DFT results

orthorhombic NaLiCuPO4 [C2221] by HSE06 -> calculated energy gap 3.6 eV